crystal, symmetry, functional, remark, formation energy [eV per atom]
tetragonal ordered Mg0.5Hg0.5Te, No. 122, DFT (LDA), doubtful: it includes the strain energy of another functional's geometry, -0.46
orthorhombic Pt6Ir4AlCo, No. 38, DFT (PBEsol), not the ground state, -0.09
RuB, I41md, PET-OMAD-S (machine-learned potential), -, -0.31
monoclinic Li3TaNb2Co3Al3, No. 9, DFT (r2SCAN), -, -0.15
pyrite-type cadmium peroxide, -, WC, -, -0.66
orthorhombic Ca3RhCu, No. 59, PET-OMat-S (machine-learned potential), -, -0.24
rhombohedral ordered In0.25Al0.75As0.5Sb0.5, No. 160, hybrid DFT (HSE06), -, -0.36
rhombohedral LaYPS, No. 160, MS-B86bl, doubtful: it includes the strain energy of another functional's geometry, -1.94